DFT results

RPBE gives the (001) surface of YFeSi (P4/nmm) (remark: relaxed again to a c axis 8% shorter than its try's) an adsorption energy of O by RPBE of -1.54 eV, an adsorption energy of C by RPBE of 2.60 eV and an adsorption energy of C less that of O by RPBE of 4.15 eV.